At the r2SCAN level, the Ta(Hf)–Hᵢ center in HZO (HfZrO₄) (space group Pc) (net spin 1 μB at charge -1 and 0 μB at charge -2, in a metastable form at charge -1) (remark: the host also self-traps holes; such barriers missed their lab check, and real ones can be far lower) shows a nonradiative hole capture barrier in the Marcus approximation, charge state -2 before capture of 2.02 eV.
According to HSE06, the Bi(Si)–S(Si) center in silicon (Si) (net spin 0 μB at charge +1 and 1 μB at charge 0) (remark: it has rearranged away from the named sites; such barriers missed their lab check, and real ones can be far lower) has a Marcus barrier for electron capture in charge state +1 of 0.03 eV.